rev-vdW-DF2 run on ReMoSe3Te [No. 156] finished: lattice parameter a = 3.411 Å, c lattice constant = 12.98 Å, density = 8.207 g cm⁻³, mean distance to the closest neighbouring atom = 2.567 Å, minimum first-shell distance around Se = 2.525 Å, longest Se bond length in the first coordination shell = 2.553 Å
GGA-PBE run on SnGaCuAg5 [No. 25], at a pressure of 2.5 GPa finished: lattice parameter a = 4.642 Å, b-axis length = 5.895 Å, c lattice constant = 5.040 Å, density = 9.526 g cm⁻³, mean distance to the closest neighbouring atom = 2.818 Å, minimum first-shell distance around Ag = 2.785 Å
GGA-PBEsol run on PdPtTe2 [Pmmm], -1.5% uniaxial strain along [001] finished: lattice parameter a = 3.992 Å, b-axis length = 4.017 Å, density = 8.642 g cm⁻³, mean distance to the closest neighbouring atom = 2.604 Å, minimum first-shell distance around Pd = 2.610 Å, longest Pd bond length in the first coordination shell = 2.610 Å
PBE+D3(BJ) run on B2NP [No. 187], at a pressure of 3 GPa finished: lattice parameter a = 2.897 Å, c lattice constant = 6.178 Å, density = 2.464 g cm⁻³, mean distance to the closest neighbouring atom = 1.672 Å, minimum first-shell distance around B = 1.672 Å, longest B bond length in the first coordination shell = 1.672 Å
GGA-PBE run on V2S5 (vanadium(V) sulfide) [No. 65] finished: lattice parameter a = 4.616 Å, b-axis length = 14.77 Å, c lattice constant = 4.513 Å, density = 2.831 g cm⁻³, mean distance to the closest neighbouring atom = 2.269 Å, minimum first-shell distance around S = 2.210 Å [measured: V2S5 (phase not stated): density = 3 g/cm³ (288 to 298 K)]
GGA-PBE run on ordered Mg0.5Cd0.5S0.5Te0.5 [No. 156], (0001) plane strained biaxially by +1% finished: lattice parameter a = 4.427 Å, c lattice constant = 7.069 Å, density = 4.102 g cm⁻³, mean distance to the closest neighbouring atom = 2.582 Å, minimum first-shell distance around S = 2.453 Å, longest S bond length in the first coordination shell = 2.655 Å
GGA-PBEsol run on ZrPt6Si6 [P6/mmm], at 10 GPa finished: lattice parameter a = 5.355 Å, c lattice constant = 7.672 Å, density = 12.46 g cm⁻³, mean distance to the closest neighbouring atom = 2.461 Å, ⟨dNN⟩ (Zr site, 2-fold coordination) = 2.649 Å
GGA-PBEsol run on dolomite MgCaC2O6 [No. 148], (0001) plane strained biaxially by -2.4% finished: lattice parameter a = 4.703 Å, c lattice constant = 16.30 Å, density = 2.943 g cm⁻³, mean distance to the closest neighbouring atom = 1.472 Å, minimum first-shell distance around Ca = 2.340 Å, longest Ca bond length in the first coordination shell = 2.340 Å [measured: unstrained MgCaC2O6 (dolomite, R-3): a = 4.81, c = 16.01 Å, density = 2.85 g/cm³ (specific gravity)]
GGA-PBEsol run on ScP (scandium monophosphide) [No. 225], at a pressure of 16 GPa finished: lattice parameter a = 5.039 Å, density = 3.942 g cm⁻³, mean distance to the closest neighbouring atom = 2.519 Å [measured: ScP (NaCl type, Fm-3m) at ambient pressure: a = 5.309 Å (298 K), density = 3.365 g/cm³ (powder, x-ray density)]
r²SCAN run on ordered AlSb0.5As0.5 [No. 115] finished: lattice parameter a = 4.192 Å, c lattice constant = 5.938 Å, density = 3.990 g cm⁻³, mean distance to the closest neighbouring atom = 2.537 Å
GGA-PBE run on Ni17Er2Ca3Ge8 [No. 38] finished: lattice parameter a = 4.015 Å, b-axis length = 25.05 Å, c lattice constant = 8.905 Å
GGA-PBEsol run on ZnS (zinc monosulfide) [No. 186], (0001) plane strained biaxially by +0.8% finished: lattice parameter a = 3.816 Å, c lattice constant = 43.08 Å, density = 4.169 g cm⁻³, mean distance to the closest neighbouring atom = 2.322 Å, minimum first-shell distance around S = 2.321 Å, longest S bond length in the first coordination shell = 2.331 Å [measured: unstrained ZnS (phase not stated): density = 4.09 g/cm³ (300 K)]